Simulation summary

We ran r2SCAN+rVV10 with HSE06 band edges on an interstitial Ar atom in rhombohedral germanium telluride (optimal growth conditions for doping, Ar at 0 eV on a chemical-potential scale where the pure element is 0) (remark: a lower state may be missing; the guest may have taken a host atom's site; not checked against measurements) and found that its formation energy with Fermi level at valence band top (charge 0) is 2.78 eV, its formation energy with Fermi level at valence band top (charge -2) is 3.68 eV and its formation energy with Fermi level in mid gap is 2.78 eV. When a S dopant on an O site in c-indium oxide (μ<sub>i</sub> = μ<sub>i</sub>(pure element) for every species) is calculated with HSE06 hybrid DFT (remark: an unsure finite-size correction; not checked against measurements), the formation energy with Fermi level at valence band top (charge +6) is -4.10 eV. We ran r2SCAN with HSE06 band edges on an interstitial W atom in tausonite (strontium titanate) (optimal growth conditions for doping, W at 0 eV on a chemical-potential scale where the pure element is 0) (remark: a lower state may be missing; not converged with the cell's size; not checked against measurements) and found that its formation energy with Fermi level at valence band top (charge +2) is 1.59 eV. When an interstitial Ta atom in tetragonal lead titanate (optimal growth conditions for doping, Ta at -4.48 eV on a chemical-potential scale where the pure element is 0) is calculated with r2SCAN with HSE06 band edges (remark: a lower state may be missing; an unsure finite-size correction; the guest may have taken a host atom's site; not checked against measurements), the formation energy with Fermi level at valence band top (charge +5) is -4.33 eV and the formation energy with Fermi level in mid gap is 3.31 eV.